urea phase IV (CH₄N₂O) | TASK | electron effective mass 3.55 m_e
Sr2Ta2O7 in Cmc21 | GGA-PBEsol | electron effective mass 0.68 m_e
CdPb₃Zn₂O₆ in Cmm2, #35 | rev-vdW-DF2 | electron effective mass 0.66 m_e
Mg3MoN4 in Pmn21, +0.75% biaxial strain in the (010) plane | MS-B86bl (remark: doubtful) | electron effective mass 2.63 m_e
MgCdMn₂Te₄ in R3m, #160 | r2SCAN meta-GGA (remark: not the ground state; doubtful) | electron effective mass 3.84 m_e
InGa₂AlSb₄ in I4̄, #82 | r2SCAN meta-GGA | electron effective mass 0.04 m_e
KMgAsO₄ in I4̄, #82 | r2SCAN meta-GGA | electron effective mass 0.51 m_e
B₂AsN in P4̄m2, #115 | r2SCAN meta-GGA | electron effective mass 0.35 m_e
Ca₂MnO₃ in Immm, #71, under uniaxial strain of +3.6% in the [010] direction | r2SCAN meta-GGA | electron effective mass 1.02 m_e
BaBiSe2F in P4/nmm, +0.5% uniaxial strain along [110] | GLLB-SC | electron effective mass 0.18 m_e
BaFeSO₆ in P312, #149 | r2SCAN meta-GGA (remark: doubtful) | electron effective mass 3.30 m_e
C₄H₈N₁₂Se₆ in P2₁/c, #14 | HSE06+D3(BJ) (remark: doubtful: the gap is so narrow that the bands may be inverted) | electron effective mass 0.90 m_e
Na₂SnTe₃ in Cmc2₁, #36 | r2SCAN meta-GGA | electron effective mass 1.56 m_e
Li₃PSe₄ in Pmn2₁, #31, -2.4% biaxial strain parallel to (010) | GGA-PBEsol (remark: doubtful) | electron effective mass 0.61 m_e
Ag₂BaNb₂O₇ in I4/mmm, #139 | HSE06 hybrid DFT | electron effective mass 0.60 m_e
Mg₂CuAs₂O₈ in P1̄, #2 | MS-B86bl (remark: doubtful) | electron effective mass 5.91 m_e